Simulation summary

Q: What does SevenNet-l3i5 (machine-learned potential) give for tetragonal ordered Sc<sub>0.5</sub>In<sub>0.5</sub>N (P-4m2, no. 115) (remark: without LO-TO splitting)?
A: The top optical phonon is 566 cm-1.